According to r2SCAN+rVV10, the reaction Na-O + NH3 → Na-NH2 + H-O of one molecule with one Na-O bond in vitreous Na2Si2O5 (at one 2.24 Å bond picked as typical, with the attacked Na bonded to 5 O, and the leaving O to 1 Si and 3 Na at angles of 86°, 116° and 120° to the bond) (remark: a learned potential made the glass; other bonds change too; the attacked bond doesn't fully break; includes a lasting rearrangement of the glass) has a zero-point energy correction to the reaction energy (relative to the free gas and the empty glass) of 0.01 eV.